r2SCAN+rVV10 gives the (0001) surface of Bi4As2Se3 [P-3m1] a surface energy of 0.22 J/m2. r2SCAN+rVV10 gives RbHf4S8 [No. 166] a formation enthalpy of -1.83 eV/atom. r2SCAN meta-GGA predicts that Ba18Sr35PbO54 [No. 1] has an atomic volume of 18.5 Å³/atom. r2SCAN+rVV10 predicts that Ge3Te2Se [No. 164] has a calculated density of 6.18 g/cm3, a decomposition energy ΔE_d (compound minus competing phases) of 65 meV/atom and a cohesive energy (E_coh) of 3.36 eV/atom. r2SCAN meta-GGA gives Sr7In3O2 [No. 139] a surface energy for the energetically favored orientation and termination of 0.35 J/m2 and a work function of the most stable termination of the lowest-energy surface of 2.95 eV. r2SCAN meta-GGA gives Nb3Fe8Pt [R3m] an atomic volume of 13.3 Å³/atom. r2SCAN+rVV10 gives Sn2P2S6 [R-3] a formation enthalpy of -0.36 eV/atom. DFT (PBEsol) gives a Sc3Si5(11-20) slab [No. 189] a surface energy of 1.40 J/m2.